First-principles data

monoclinic hafnium oxide, Ba on the Hf site complexed with interstitial Cu (Ba_Hf–Cu_i), charge -1, atom: Ba with 7 O at 2.36 to 2.62 Å and 1 Cu at 3.00 Å, part of the defect
functional: r2SCAN meta-GGA
net Bader charge on Ba in the ground state: 1.55 e